First-principles data

| Compound | Space group | Case | Functional | Remark | Electron band mass [mₑ] | lab value |
|---|---|---|---|---|---|---|
| trigonal ordered ZnSe₀.₂₅Te₀.₇₅ | P3m1 | - | SCAN | doubtful: the cell isn't fully relaxed | 0.13 | - |
| orthorhombic NaRbGeAs₂ | Ima2 | - | GGA-PBE | - | 0.17 | - |
| monoclinic PtSnS₂Se₂ | P2/m | - | PBE+D3(BJ) | doubtful: the gap is so narrow that the bands may be inverted | 0.63 | - |
| monoclinic Sn₃BaO₄ | Cm | - | GGA-PBE | - | 0.51 | - |
| LuTaO4 | I41/amd | - | GGA-PBEsol | - | 0.54 | - |
| orthorhombic Sb₂Te₃ | Pnma | uniaxial ε_[001] = +2.4%, ε⊥ = 0 | optB88-vdW | - | 0.22 | - |
| cubic TiBaO₃ | Pm3̄m | +1.5% strain applied along the [110] axis | GGA-PBEsol | - | 0.57 | unstrained TiBaO3 (phase not stated): electron mass 10 m_e (smallest effective mass, slightly oxygen-deficient) |
| rhombohedral ordered Sc₀.₅In₀.₅N | R3̄m | - | vdW-DF-cx | - | 0.66 | - |
| orthorhombic ordered InTe₀.₇₅S₀.₂₅ | Cmmm | (001) biaxial strain, ε∥ = +1.6%, ε⊥ = 0 | GGA-PBE | doubtful: the gap is so narrow that the bands may be inverted | 0.37 | - |
| tetragonal CaBaF₂Cl₂ | P4mm | - | LDA | - | 0.56 | - |
| CaMgCl4 | C2/m | C2/m order with 50% unlike pairs | LDA | - | 0.66 | - |
| Al4P3As | Cm | -1.2% uniaxial strain along [010] | revPBE | - | 0.33 | - |
| orthorhombic NbAlPb₂O₆ | Pmm2 | +1.5% equibiaxial strain in (001) | LDA | doubtful | 0.51 | - |
| cubic AlNaCs₂F₆ | Fm3̄m | - | r²SCAN | - | 0.47 | - |
| WO3 | Cmcm | - | r²SCAN | - | 0.38 | WO3 (P21/c): electron mass 0.9 m_e (298 K, approximate value) |
| monoclinic NbTaO₅ | Pm | uniaxial ε_[100] = -2.25%, ε⊥ = 0 | GGA-PBEsol | doubtful | 0.46 | - |
| monoclinic ordered Ga₀.₇₅Al₀.₂₅N | Pm | - | GGA-PBE | - | 0.20 | - |
| trigonal SnSi₅C₆ | P3m1 | - | r2SCAN+SOC | - | 0.47 | - |
| MnSiCO | Cm | +1.5% biaxial strain in the (001) plane, other dimensions held | revTPSS | - | 1.16 | - |
| hexagonal ordered W₀.₅Mo₀.₅Te₂ | P6̄m2 | - | GGA-PBE | - | 0.46 | - |
| SnSiO4 | Cmmm | - | GGA-PBEsol | - | 0.27 | - |
| monoclinic SnGe₃S₂Se₂ | Pm | +1.2% strain applied along the [010] axis | GGA-PBEsol | - | 0.21 | - |
| trigonal GeBi₃InSe₇ | P3m1 | - | r²SCAN | doubtful | 0.18 | - |
| monoclinic In₂AlSc₅N₈ | P2 | - | GGA-PBE | - | 0.46 | - |
| InNbC2 | P63mc | -4.5% biaxial strain in the (0001) plane | GLLB-SC | doubtful | 0.39 | - |
| monoclinic ordered Hg₀.₅Zn₀.₅S | Cm | - | SCAN | - | 0.10 | - |
| orthorhombic Sn₂CO₆ | C222 | - | GGA-PBE | - | 0.48 | - |
| rhombohedral PbSrPI | R3m | - | rev-vdW-DF2 | - | 0.35 | - |
| tetragonal ordered Hf₀.₇₅Zr₀.₂₅O₂ | I4̄2m | keeping the Hf₃TiO₈ lattice | GGA-PBE | - | 0.90 | - |
| cubic ordered Mg₀.₇₅Cd₀.₂₅O | Pm3̄m | -0.5% equibiaxial strain in (111) | GGA-PBE | - | 0.25 | - |
| BaSrTi2O6 | P4mm | +1.5% biaxial strain in the (001) plane | GGA-PBEsol | - | 0.58 | - |
| Zn5STe4 | R3m | +1.2% biaxial strain in the (0001) plane | GGA-PBEsol | - | 0.11 | - |